Computed values

With PET-OMat-S (machine-learned potential), we obtain for Cr2Cl3I3 in Amm2 (remark: doubtful: it includes the strain energy of another functional's geometry) a ΔE_f of -0.90 eV atom⁻¹.

With MACE-MPA-0 (machine-learned potential), we obtain for Hf3P2S3 in P-62m a mean atomic volume of 19.0 Å^3/atom.

Calculations on SnGe2SiO8 in Pm with MACE-MPA-0 (machine-learned potential) yield a ΔE_f of -1.98 eV atom⁻¹.

Calculations on Au1 Bi1 Se1 Te1 in R3m with PBEsol yield a ΔE_f of -0.03 eV atom⁻¹.

Calculations on Ga1 N2 O1 Ta1 in C2/m (on the lattice of AlTaN2O) with PBEsol yield a hole conductivity effective mass (directional harmonic mean) of 0.729 m0.

Calculations on Cd1 Mg1 O4 Zn2 in Amm2 (-0.75% uniaxial strain along [010]) with PBE yield a hole conductivity effective mass (directional harmonic mean) of 0.531 m0, a strain energy of 0.272 meV/atom and a uniaxial stress (tension positive) of -0.708 GPa.

With PET-OMat-S (machine-learned potential), we obtain for GeCSi6 in R3 (-2% biaxial strain in the (0001) plane) a strain energy of 7.097 meV/atom and a mean in-plane normal stress in the tension-positive convention of -3.394 GPa.

With PBE, we obtain for Ag2 O3 Te1 in C2/m (-2% uniaxial strain along [100]) an effective mass of electrons of 0.88 m0.